DFT results

1. K2NiF4-type ZrBa2O4, Hf-for-Ba substitution, 1 out of 10: r2SCAN (remark: doubtful: the moment doesn't fit the electron count, so bands are partly filled on this k-mesh) total magnetization of the cell 0.860 μB, largest single-site spin moment (m_max) 0.075 μB
2. IrRh2Ni5 intermetallic (I4/mmm, tetragonal): PBEsol+DMFT largest paramagnetic-state d-shell local moment at long times 0.348 μB, largest unscreened (instantaneous) d-shell local moment 1.242 μB
3. chalcopyrite MgGeP2, Pb-for-Ge substitution, 25% Pb substitution: HSE06 a 5.806 Å, c 10.93 Å, ⟨dNN⟩ (dopant site, 4-fold coordination) 2.570 Å, ΔV/V (per-atom volumes) 4.596 %
4. LaPdGaAl intermetallic (R3m, rhombohedral), Cd-for-Ga substitution, 1 out of 8: PET-OMAD-S (machine-learned potential) substitution energy E_sub 0.86 eV
5. Ti6NbBi intermetallic (Amm2, orthorhombic), neutral Ti-site vacancy (site 3 of 4), periodic cell with 32 atoms: r2SCAN density of electronic states g(E) within roughly 0.4 eV on either side of the Fermi level 1.183 states/eV per atom
6. PtNi3 intermetallic (R-3m, rhombohedral), (11-20) surface plane, 3.9 Å slab: PBEsol+SOC γ_surf 2.38 J/m2
7. VHfTaC3 (I4mm), (100) surface, 9.4 Å film: HSE06 computed energy band gap 0.00 eV
8. titanium vanadium tin oxide TiV5Sn2O2 (Amm2, orthorhombic): r2SCAN volume per atom 13.9 Å^3/atom
9. CoPSe (Pbca, orthorhombic): HSE12 computed direct band gap 2.154 eV
10. Si2C3 (Cm, monoclinic), neutral C-site vacancy (site 2 of 6), supercell size: 50 atoms, chemical potential limit: Si-rich: r2SCAN formation enthalpy 3.73 eV
11. nickel silicide Ni5Si (Pmmn, orthorhombic), (010) surface plane, 10.9 Å slab: PBEsol+DMFT largest paramagnetic-state d-shell local moment at long times 0.281 μB, largest unscreened (instantaneous) d-shell local moment 1.018 μB, QP mass enhancement 1.849
12. barium strontium oxide BaSr3O4 (Cmmm, orthorhombic), Y-for-Ba substitution, 1 out of 4: BEEF-vdW substitution energy E_sub -0.49 eV
13. ScNbPt2Sn2 intermetallic (Pmn21, orthorhombic): PBEsol (remark: without LO-TO splitting) ω_max(Γ) 260 1/cm
14. scandium iridium oxide Sc3IrO (R-3c, rhombohedral): PBEsol compression modulus 135 GPa
15. UBN (Cmcm, orthorhombic): HSE06 (remark: doubtful: it includes the strain energy of another functional's geometry) ΔEf -1.09 eV/atom
16. AgAl8 intermetallic (I4/mmm, tetragonal), (100) surface plane, 12.8 Å slab: PBEsol density of electronic states g(E) within roughly 0.2 eV on either side of the Fermi level 0.442 states/eV per atom
17. φ-Al10Mn3: HSE03 density of electronic states g(E) within roughly 0.4 eV on either side of the Fermi level 0.373 states/eV per atom, degree of spin polarisation around EF -2.83 %, largest single-site spin moment (m_max) 3.465 μB
18. CaSnSe2 (P4/mmm): RPA@r2SCAN SnSe–CaSe mixing energy (Fm-3m endmembers as reference) 7.361 meV atom⁻¹
19. ScRh6Ga5 (Cmmm), (010) surface, 19.2 Å film: optB88-vdW (remark: doubtful: it includes the strain energy of another functional's geometry) γ_surf 1.35 J/m2
20. yttrium germanide Y3Ge4 (Cmcm, orthorhombic): r2SCAN density of electronic states g(E) within roughly 0.4 eV on either side of the Fermi level 0.300 states/eV per atom
21. rock-salt SrS, (110) surface plane, 6.3 Å slab: TASK CBM depth below vacuum 0.53 eV
22. magnesium mercury zinc telluride Mg2HgZnTe4 (P-4m2, tetragonal), Ga-for-Hg substitution, 1 out of 4: r2SCAN a 4.556 Å, c 12.66 Å, ⟨dNN⟩ (dopant site, 4-fold coordination) 2.707 Å, ΔV/V (per-atom volumes) -0.223 %
23. Sn2TiS2Se4 (C2/m, monoclinic), free-standing 2D crystal, layer number N = 1: rVV10 density of electronic states g(E) within roughly 0.2 eV on either side of the Fermi level 0.227 states/eV per atom
24. scheelite-type ZrGeO4: DD-r2SCANH computed energy band gap 6.75 eV